DFT results

Crystal; System; Theory; Remark; Result
amorphous InGaZnO4 with a low mass density of 5.53 g cm⁻³; "O atom (bonded to 2 In and 1 Ga; 2.93 Å from the defect) at an O vacancy holding one H (charge -1; as H on metal; the missing O was bonded to 2 In and 1 Zn; nearest metals Zn at 1.7 Å, In at 1.7 Å, In at 2.3 Å, Zn at 3.2 Å and In at 3.3 Å)"; r²SCAN; "not checked against measurements; a learned potential made the glass; metals trap two of the electrons, and in HSE06 such forms are almost never as stable as charge +1; without the cell's charged background, about 0.2 eV higher per unit of positive charge; with the core hole its sign may differ"; "ΔEB(O 1s, initial state) with respect to the pristine-film O average -0.01 eV; defect-induced initial-state shift in the O 1s binding energy of the same atom -0.01 eV"
N,N'-di-tert-butylacetamidine adsorbed on α-cristobalite SiO2(101) with 4.9 single silanols per nm²; coverage 0.61 per nm², intact; HSE06-D3//r²SCAN+rVV10; the same calculation in r2SCAN+rVV10 missed its lab check; electronic adsorption energy ΔE_ads, exothermic negative -1.23 eV
amorphous HfO2 with 6.7 OH per nm²; "F atom (bonded to C; one of 2 alike) of intact adsorbed CHF3, coverage 0.84 per nm²"; r²SCAN ΔSCF on r²SCAN+rVV10 geometries; "its lab check passed, but had no case like this; one small patch, and a learned potential made the glass"; EB(F 1s) (adsorbate-free surface E_vac = 0, calibrated to one experimental line) 693.36 eV
reaction Ru(EtCp)(dmpd)* + H* → Ru(EtCp)* + Hdmpd* on Ru(0001) precovered with 5.0 H per nm²; 1.59 nm² cell, Hdmpd: 2,4-dimethyl-1,3-pentadiene, dmpd: 2,4-dimethylpentadienyl; rev-vdW-DF2; "the barrier may be too high, as the path starts above the reactants' lowest state; the search may have missed a lower arrangement of the layer; the barrier may be too low, as DFT didn't follow the whole path; DFT didn't follow the whole path"; "breaking Ru-C bond distance at the TS 2.19 angstrom; forming C-H bond distance at the TS 1.38 angstrom; magnitude of the TS imaginary frequency with the slab atoms held fixed 645 1/cm; q_Bader(ads) at the TS 0.16 e; ZPE difference between transition state and initial state -0.01 eV"
the reaction Mo(C6H6)(CO)3(g) + 3/2 (CH3)2NNH2(g) → Mo(s) + C6H6(g) + 3/2 HN(CH3)2(g) + 3/2 CO2(g) + 3/2 HCN(g); -; ωB97M(2) with measured sublimation enthalpies; the same calculation in ωB97M-V missed its lab check; enthalpy of reaction at 298 K -1.02 eV